Computed values

Within r²SCAN, PrSiAs3 (Pna21) is found to have an electrons per atom (filled shells, Pr 5d) of 2.0, a band centre from the Fermi level (filled shells, Pr 5d) of -2.56 eV, an electrons per atom (filled shells, Si 3p) of 2.4, an electrons per atom (filled shells, As 4s) of 1.6, a band centre from the Fermi level (filled shells, As 4s) of -10.74 eV and an electrons per atom (filled shells, As 4p) of 3.6. Within r²SCAN, CaTa2N4 (Cmcm) is found to have an electrons per atom (filled shells, Ta 5d) of 2.7, a band centre from the valence band top (filled shells, Ta 5d) of -3.92 eV, an electrons per atom (filled shells, N 2p) of 4.3 and a band centre from the valence band top (filled shells, N 2p) of -2.92 eV. Ba2Sr2Ga3 (C2/m, No. 12) was studied in r²SCAN, where its electrons per atom (filled shells, Ba 5p) equals 6.0, its band centre from the Fermi level (filled shells, Ba 5p) equals -14.04 eV, its electrons per atom (filled shells, Ga 4s) equals 1.6, its band centre from the Fermi level (filled shells, Ga 4s) equals -5.61 eV, its electrons per atom (filled shells, Ga 4p) equals 2.8 and its band centre from the Fermi level (filled shells, Ga 4p) equals -1.07 eV. Within r²SCAN, Mn4Te3Se (P-6m2, No. 187) is found to have an electrons per atom (filled shells, Mn 3d) of 5.4, a band centre from the valence band top (filled shells, Mn 3d) of -3.62 eV, an electrons per atom (filled shells, Te 5s) of 1.9, a band centre from the valence band top (filled shells, Te 5s) of -11.65 eV, an electrons per atom (filled shells, Te 5p) of 4.9 and a band centre from the valence band top (filled shells, Te 5p) of -3.23 eV. SrUCl6 (R-3) was studied in r2SCAN+U, where its electrons per atom (filled shells, U 6d) equals 2.1, its electrons per atom (filled shells, U 5f) equals 2.7, its band centre from the valence band top (filled shells, U 5f) equals -0.74 eV, its electrons per atom (filled shells, Cl 3p) equals 5.5 and its band centre from the valence band top (filled shells, Cl 3p) equals -2.31 eV. Within r²SCAN, LaZnSbO (R-3m, No. 166) is found to have an electrons per atom (filled shells, Sb 5s) of 1.7, a band centre from the valence band top (filled shells, Sb 5s) of -9.80 eV, an electrons per atom (filled shells, Sb 5p) of 4.4, a band centre from the valence band top (filled shells, Sb 5p) of -2.85 eV, an electrons per atom (filled shells, O 2p) of 4.8 and a band centre from the valence band top (filled shells, O 2p) of -4.55 eV. GdZnPO (R-3m, No. 166) was studied in r²SCAN, where its electrons per atom (filled shells, Gd 5d) equals 1.5, its band centre from the valence band top (filled shells, Gd 5d) equals -4.44 eV, its electrons per atom (filled shells, Gd 4f) equals 7.1, its band centre from the valence band top (filled shells, Gd 4f) equals -4.91 eV, its electrons per atom (filled shells, Zn 3d) equals 10 and its band centre from the valence band top (filled shells, Zn 3d) equals -7.37 eV. CoBe (Pm-3m) was studied in r²SCAN, where its electrons per atom (filled shells, Co 3d) equals 7.9 and its band centre from the Fermi level (filled shells, Co 3d) equals -1.74 eV. Within r²SCAN, Hf2PdZn3 (Fmmm, No. 69) is found to have an electrons per atom (filled shells, Hf 5d) of 3.4, a band centre from the Fermi level (filled shells, Hf 5d) of -2.29 eV, an electrons per atom (filled shells, Pd 4d) of 9.3, a band centre from the Fermi level (filled shells, Pd 4d) of -3.67 eV, an electrons per atom (filled shells, Zn 3d) of 9.9 and a band centre from the Fermi level (filled shells, Zn 3d) of -7.45 eV. Within r²SCAN, SbP2O6 (Cmcm, No. 63) is found to have an electrons per atom (filled shells, O 2p) of 4.7 and a band centre from the Fermi level (filled shells, O 2p) of -5.70 eV. Within r²SCAN, Mn5S6 (C2/m, No. 12) is found to have an electrons per atom (filled shells, Mn 3d) of 5.2, a band centre from the Fermi level (filled shells, Mn 3d) of -3.59 eV, an electrons per atom (filled shells, S 3p) of 5.0 and a band centre from the Fermi level (filled shells, S 3p) of -3.75 eV. Within r2SCAN+rVV10, La4CSe2S (P2/m) is found to have an electrons per atom (filled shells, La 5d) of 2.0, an electrons per atom (filled shells, La 4f) of 0.2, a band centre from the Fermi level (filled shells, La 4f) of -2.32 eV, an electrons per atom (filled shells, C 2p) of 3.2, a band centre from the Fermi level (filled shells, C 2p) of -1.47 eV and an electrons per atom (filled shells, Se 4p) of 4.5.